At the r²SCAN+rVV10 shifted to the HSE06 gap level, monoclinic UPb$_2$Cl$_8$ (C2/m) shows a n (λ = 589 nm, E at 17° to a) of 1.97.
According to r²SCAN shifted to the HSE06 gap, rhombohedral ReSrBa$_2$O$_6$ (R$\bar{3}$) has a real part of the complex refractive index at 589 nm of 0.25.
At the r²SCAN+U shifted to the HSE06 gap level, triclinic NiP$_3$O$_9$ (P$\bar{1}$) shows a real part of the complex refractive index at 589 nm of 1.21.
According to r²SCAN+rVV10 shifted to the HSE06 gap, Fr2PdI2Cl4 (I4/mmm) has a real part of the complex refractive index at 589 nm of 2.68.
According to r²SCAN+rVV10 shifted to the HSE06 gap, C19H20INO3 (P1) has a real part of the complex refractive index at 589 nm of 2.63.
At the r²SCAN+U+rVV10 shifted to the HSE06 gap level, triclinic NiCO$_5$ (P1) shows a n (λ = 589 nm, E at 38° to a) of 1.62, an index of refraction at 589 nm for light polarized 50° from the c-axis of 1.76 and a RI at 589 nm (vibration direction 32° from b) of 1.96.
At the r²SCAN+rVV10 shifted to the HSE06 gap level, tetragonal Fe$_2$SeS (P4mm) shows an ordinary-ray index of refraction at a wavelength of 589 nm of 3.71 and a n$_c$(589 nm) of 2.52.
At the r²SCAN+rVV10 shifted to the HSE06 gap level, monoclinic MgAgKCl$_6$ (C2) shows a real part of the complex refractive index at 589 nm of 0.95.
According to r²SCAN shifted to the HSE06 gap, orthorhombic TcK$_2$N$_3$ (Cmcm) has a real part of the complex refractive index at 589 nm of 2.29.
According to r²SCAN shifted to the HSE06 gap, monoclinic Tc$_2$NaK$_3$O$_8$ (C2/m) has a real part of the complex refractive index at 589 nm of 1.26 and an α at 589 nm (direct transitions only) of 2.2 per μm.
At the r²SCAN shifted to the HSE06 gap level, tetragonal FeLa$_2$RaS$_5$ (I4/mcm) shows a real part of the complex refractive index at 589 nm of 1.90.
According to r²SCAN shifted to the HSE06 gap, orthorhombic CuCN$_2$ (Cmcm) has an index of refraction for a-polarized light (589 nm) of 2.39, a refractive index along the b axis at 589 nm of 1.97 and a n$_c$(589 nm) of 7.43.
According to r²SCAN shifted to the HSE06 gap, hexagonal GaFeDy$_3$S$_7$ (P6$_3$) has an ordinary-ray index of refraction at a wavelength of 589 nm of 2.51 and a n$_c$(589 nm) of 2.57.
At the r²SCAN+U+rVV10 shifted to the HSE06 gap level, monoclinic FeCl$_2$ (C2/m) shows a refractive index n for 589 nm light polarised almost normal to the a–b plane of 1.88, a n (λ = 589 nm, E at 6° to a) of 1.95 and a refractive index along the b axis at 589 nm of 1.97. Measurements on FeCl2 (lawrencite, R-3m) find a refractive index of 1.567 (at 589 nm, in the basal plane).
According to r²SCAN+U shifted to the HSE06 gap, triclinic Cr$_4$O$_3$F$_9$ (P1) has a real part of the complex refractive index at 589 nm of 1.92.
At the r²SCAN+rVV10 shifted to the HSE06 gap level, rhombohedral CeRbSeS (R3m) shows an ordinary-ray index of refraction at a wavelength of 589 nm of 2.13 and a n$_c$(589 nm) of 2.01.